Simulation summary

compound  system  theory  remark  result
HfO2/SiO2 on Si0.5Ge0.5(001) pseudomorphically strained to Si  Si atom (bonded to 1 F at 1.61 Å, 2 Si at 2.37 to 2.44 Å and 1 Ge at 2.41 Å; bonded to the added F; 0.5 Å into the Si0.5Ge0.5 from the Si0.5Ge0.5/SiO2 interface at the channel's upper face) at a Si dangling bond (backed by two Si and one Ge) with added F (charge 0; 0.2 Å into the amorphous SiO2 from the Si0.5Ge0.5/SiO2 interface at the channel's upper face) in a stack  PBEsol ΔSCF on HSE06 geometries  atoms' shifts narrowly missed their lab check; one small model of the interface; the alloy is an ordered stand-in; the frozen core made Si's shifts 12% too large in test molecules  core-level Si 2p binding-energy shift (relative to the same atom without the defect) 0.91 eV; initial-state part of the Si 2p shift (relative to the same atom without the defect) 0.80 eV; final-state (screening) part of the Si 2p shift (relative to the same atom without the defect) 0.11 eV
SiO2/Si3N4 interface  Si atom (bonded to 2 O at 1.64 to 1.65 Å, 1 N at 1.70 Å and 1 Si at 2.38 Å; 1.5 Å from the defect's centre; 0.4 Å into the amorphous SiO2 from the interface) at an O vacancy (charge -1; spin moment 1 μB; 0.4 Å into the amorphous SiO2 from the interface) in a stack  r2SCAN ΔSCF on HSE06 geometries  atoms' shifts narrowly missed their lab check; one small model of the interface; the mean of any spin-split line; the carrier is trapped on other atoms nearby; the frozen core made Si's shifts 12% too large in test molecules  core-level Si 2p binding-energy shift (relative to the same atom without the defect) -1.52 eV
HfO2/SiO2 on Si0.75Ge0.25(001) strained to Si  Si atom (bonded to 1 H at 1.48 Å, 2 Si at 2.34 to 2.36 Å and 1 Ge at 2.39 Å; bonded to the added H; 1.5 Å into the Si0.75Ge0.25 from the Si0.75Ge0.25/SiO2 interface at the channel's upper face) at a Si vacancy with added 3 H (charge +1; 2.9 Å into the Si0.75Ge0.25 from the Si0.75Ge0.25/SiO2 interface at the channel's upper face) in a stack  HSE06 ΔSCF  atoms' shifts narrowly missed their lab check; one small model of the interface; the alloy is an ordered stand-in; the frozen core made Si's shifts 12% too large in test molecules  core-level Si 2p binding-energy shift (relative to the mean line inside the Si0.75Ge0.25 without the defect) 0.02 eV
SiO2 on 4H-SiC(1-100)  Si atom (bonded to 3 C at 1.94 to 1.96 Å; 0.0 Å from the defect's centre; 0.2 Å into the 4H-SiC from the interface) at a Si dangling bond (backed by three C) (charge -1; 0.2 Å into the 4H-SiC from the interface) in a stack  PBEsol ΔSCF on HSE06 geometries  atoms' shifts narrowly missed their lab check; one small model of the interface; the frozen core made Si's shifts 12% too large in test molecules  core-level Si 2p binding-energy shift (relative to the mean line inside the 4H-SiC without the defect) -2.10 eV; initial-state part of the Si 2p shift (relative to the mean line inside the 4H-SiC without the defect) -1.97 eV; final-state (screening) part of the Si 2p shift (relative to the mean line inside the 4H-SiC without the defect) -0.13 eV